Simulation summary

1. Ta impurity at the fcc-Cu Σ13(431)[-111] STGB, Cu substitutional site, 2.4 Å off the boundary plane, 1 solute/0.98 nm²: r2SCAN (remark: this method missed its lab check) segregation energy ΔE$_{seg}$ from a bulk Cu substitutional site (negative if bound) -0.33 eV